monoclinic hafnium dioxide, hafnium-site vacancy adjacent to a tungsten substitutional on hafnium (V_Hf–W_Hf), net spin 2 μB at charge +2 and 1 μB at charge +1 by DFT (r2SCAN) (remark: the same atoms are lower as another defect; the pair isn't bound at some charges; from an extrapolated curve; such values missed their lab check) -> Franck–Condon relaxation energy in charge state +2 after a vertical transition from charge state +1 1.15 eV, Huang-Rhys parameter for charge state +2, from the relaxed geometry of charge state +1 38